When acetic acid adsorbed on GaN(0001), with H on three in four of the top Ga atoms (molecular adsorption, coverage 0.95 nm⁻²) is calculated with r²SCAN+rVV10 (remark: the slab has an unscreened polarization field; at best metastable, as a reacted form is lower in r2SCAN+rVV10), the shortest interfacial O-Ga bond, adsorbate O to substrate Ga is 1.95 Å, the maximum change in C–O bond length upon adsorption is -0.058 Å, the maximum change in O–H bond length upon adsorption is 0.033 Å and the largest change in d(C–C) from the free to the adsorbed molecule is -0.013 Å.